First-principles data

compound  symmetry  system  theory  result
Cr-Rh compound CrRh4  No. 87  -1% biaxial strain in the (001) plane  MS-B86bl  net magnetization 0.37 μB per atom
CaLi4As2 (calcium lithium arsenide)  No. 12  on the lattice of CaLi4P2  r²SCAN  calculated lowest direct band-gap energy E_dir 2.277 eV
tetragonal Nb4N3  -  +1.5% uniaxial strain along [110]  GGA-PBEsol  density of states within about 0.2 eV of the Fermi energy 0.411 states/eV per atom; energy difference ΔE with respect to the unstrained lattice 2.779 meV atom⁻¹; uniaxial stress σ (positive in tension) 5.330 GPa
PtTaNbTe6 (platinum tantalum niobium telluride)  No. 8  -  r2SCAN+rVV10  average volume per atom 27.4 Å³/atom
Ge3Si6C  No. 160  +2% biaxial strain in the (0001) plane, other dimensions held  GGA-PBEsol  density of states within about 0.2 eV of the Fermi energy 0.075 states/eV per atom; energy difference ΔE with respect to the unstrained lattice 9.388 meV atom⁻¹; mean in-plane stress σ∥ (positive = tensile) 3.970 GPa
Hf-Fe-Co compound Hf3FeCo2  No. 164  +4.5% shear strain between [11-20] and [1-100]  PBEsol+DMFT  largest screened d-shell local moment in the paramagnetic phase 0.506 μ_B; largest instantaneous d-shell moment m_inst 1.685 μ_B; QP mass enhancement 1.684
Ta2W3Mo2  R-3m  -  HSE  density of states within about 0.2 eV of the Fermi energy 0.313 states/eV per atom
Zn5HgTe6  P1  -  r2SCANh  onset of the high-absorption region (α ≥ 10/μm) 2.277 eV; reflectance R at λ = 589 nm 36.45 %; 589 nm refractive index 4.033; k (589 nm) 0.227; 193 nm refractive index 1.467; k (193 nm) 2.386